DFT results

| compound | symmetry | method | result |
|---|---|---|---|
| wurtzite MgSe | P63mc | G0W0 from r2SCAN, before the exciton | one-shot GW bandgap before subtracting the exciton binding energy 4.59 eV |
| quadruple perovskite calcium copper titanate | - | Boltzmann equation in r2SCAN+U | mean phonon Γ/ω at 300 K (r2SCAN+U BTE) 2.48 % |